With DFT (r2SCAN), we obtain for YPt2Si2 (I4/mmm) (remark: not checked against measurements; the lattice has imaginary phonons at 295 K in one or more functionals) a share of the projected density of states at the Fermi level (Y s orbitals) of 2 %, a share of the projected density of states at the Fermi level (Y p orbitals) of 1 %, a share of the projected density of states at the Fermi level (Y d orbitals) of 25 %, a share of the projected density of states at the Fermi level (Pt s orbitals) of 3 %, a share of the projected density of states at the Fermi level (Pt p orbitals) of 3 % and a share of the projected density of states at the Fermi level (Pt d orbitals) of 38 %.